When a (10-10) slab of titanium(III) nitride (TiN) (space group P63/mmc, no. 194) (5.0 Å film) is calculated with DFT-PBE, the density of states within about 0.2 eV of the Fermi level is 0.379 states/eV per atom.

We ran DFT-PBEsol on Ga2NAs (space group C2/m, no. 12) and found that its density of states within about 0.2 eV of the Fermi level is 0.124 states/eV per atom.

When Al2TaSc (space group Pmn21, no. 31) is calculated with DFT-PBE, the density of states within about 0.2 eV of the Fermi level is 0.642 states/eV per atom.

When a (010) slab of ordered Hf0.5Ti0.5Ge (space group Amm2, no. 38) (7.5 Å film) is calculated with DFT-PBEsol, the density of states within about 0.2 eV of the Fermi level is 0.720 states/eV per atom.

We ran DFT-r2SCAN on the (10-10) surface of hcp Y (space group P63/mmc) (15.6 Å film) and found that its density of states within about 0.2 eV of the Fermi level is 1.724 states/eV per atom.

We ran DFT-r2SCAN on a (100) slab of carborundum (SiC) (space group Pmma, no. 51) (7.5 Å film) and found that its density of states within about 0.2 eV of the Fermi level is 0.250 states/eV per atom.

When the (001) surface of Co2P (space group Pnma) (13.1 Å film) is calculated with DFT-PBEsol, the density of states within about 0.2 eV of the Fermi level is 1.195 states/eV per atom.

We ran DFT-PBE on a (001) slab of Ni2Co3Si10 (space group C2/m, no. 12) (8.1 Å film) and found that its density of states within about 0.2 eV of the Fermi level is 0.555 states/eV per atom.

When NiCo2Si6 (space group Immm) is calculated with DFT-PBEsol, the density of states within about 0.2 eV of the Fermi level is 0.212 states/eV per atom.

When the (100) surface of D022 VAl3 (space group I4/mmm) (3.8 Å film) is calculated with DFT-PBEsol, the density of states within about 0.2 eV of the Fermi level is 0.810 states/eV per atom, the spin polarisation near the Fermi level is -5.47 % and the largest spin moment on one atom is 1.380 μB.

When a (110) slab of WGeSi (space group I4mm, no. 107) (9.2 Å film) is calculated with rev-vdW-DF2, the density of states within about 0.2 eV of the Fermi level is 0.617 states/eV per atom.

When a (11-20) slab of AlGaNP (space group R3m, no. 160) (5.1 Å film) is calculated with DFT-PBEsol, the density of states within about 0.2 eV of the Fermi level is 0.340 states/eV per atom.

We ran DFT-PBEsol on a (010) slab of Ta3CN2 (space group Amm2, no. 38) (9.0 Å film) and found that its density of states within about 0.2 eV of the Fermi level is 0.512 states/eV per atom.

When a free-standing 2D crystal of SnTi3Se8 (space group P-3m1, no. 164) (1 layer) is calculated with DFT (LDA) (remark: doubtful), the density of states within about 0.2 eV of the Fermi level is 0.234 states/eV per atom.

We ran optB86b-vdW on a sheet of SnMoS4 (space group Cm) (1 layer) and found that its density of states within about 0.2 eV of the Fermi level is 0.361 states/eV per atom.

We ran RPBE on a (110) slab of ordered HfTa0.5Nb0.5C2 (space group P4/mmm, no. 123) (6.8 Å film) (remark: doubtful) and found that its density of states within about 0.2 eV of the Fermi level is 0.255 states/eV per atom.

We ran DFT (LDA) on GaInNSb (space group P3m1, no. 156) and found that its density of states within about 0.2 eV of the Fermi level is 0.217 states/eV per atom.

We ran DFT-PBEsol on a free-standing 2D crystal of TaHfSe4 (space group P2/m, no. 10) (1 layer) (remark: doubtful) and found that its density of states within about 0.2 eV of the Fermi level is 0.379 states/eV per atom.

We ran r2SCAN+SOC on WNbCN (space group Cm, no. 8) and found that its density of states within about 0.2 eV of the Fermi level is 0.113 states/eV per atom.

When the (100) surface of WMoSi4 (space group Cmmm) (4.6 Å film) is calculated with DFT-PBEsol, the density of states within about 0.2 eV of the Fermi level is 0.743 states/eV per atom.

We ran DFT (LDA) on a (110) slab of elemental tantalum (Ta) (space group Im-3m, no. 229) (13.9 Å film) and found that its density of states within about 0.2 eV of the Fermi level is 1.284 states/eV per atom.

We ran DFT-PBEsol on a (110) slab of fluorite-type In2Au (6.9 Å film) (remark: doubtful) and found that its density of states within about 0.2 eV of the Fermi level is 0.400 states/eV per atom.

When Al2CuAg (space group P4mm, no. 99) is calculated with SCAN, the density of states within about 0.2 eV of the Fermi level is 0.352 states/eV per atom.

We ran DFT-PBEsol on the (100) surface of rutile VO2 (space group P42/mnm) (4.6 Å film) and found that its density of states within about 0.2 eV of the Fermi level is 0.388 states/eV per atom, its spin polarisation near the Fermi level is 97.00 % and its largest spin moment on one atom is 1.020 μB.